DFT results

* MgO (space group R-3m): r2SCAN stiffness coefficient c11 354 GPa, stiffness coefficient c12 81.0 GPa, stiffness coefficient c13 50.3 GPa, stiffness coefficient c33 408 GPa, stiffness coefficient c44 52.0 GPa, stiffness coefficient c14 4.5 GPa
* RbYMnSe3 (space group Cmcm): r2SCAN+rVV10 energy above the ground-state hull 0.0 meV atom⁻¹, cohesive energy per atom 4.46 eV/atom, density 4.52 g/cm3
* SrRh3C (space group Pm-3m): r2SCAN intensity reflection coefficient at 450 nm 54 %, intensity reflection coefficient at 550 nm 61 %, intensity reflection coefficient at 633 nm 57 %, intensity reflection coefficient at 650 nm 57 %
* Sn3Bi2 (space group Immm): r2SCAN+rVV10 interband part of Im ε(ω) at a photon energy of 0.5 eV 108, interband part of Im ε(ω) at a photon energy of 0.75 eV 82, interband part of Im ε(ω) at a photon energy of 1 eV 70, interband part of Im ε(ω) at a photon energy of 1.25 eV 59, interband part of Im ε(ω) at a photon energy of 1.5 eV 55, interband part of Im ε(ω) at a photon energy of 2 eV 31
* YFe2P2 (space group I4/mmm): r2SCAN average volume per atom 13.9 Å³/atom
* Cu2CdSnSe2S2 (space group Fmm2): r2SCAN mean net atomic charge of Cu from Bader analysis 0.48 e, mean net atomic charge of Cd from Bader analysis 0.86 e, mean net atomic charge of Sn from Bader analysis 1.36 e, mean net atomic charge of Se from Bader analysis -0.72 e, mean net atomic charge of S from Bader analysis -0.87 e
* V(SO4)2 (vanadium disulfate) (space group P1): r2SCAN+U effective electron mass at 11° to the [10−1] direction 4.0 m_0, effective electron mass at 15° to the [101] direction 5.2 m_0
* MnF3 (manganese trifluoride) (space group Pbam): HSE06 theoretical lowest direct bandgap 3.32 eV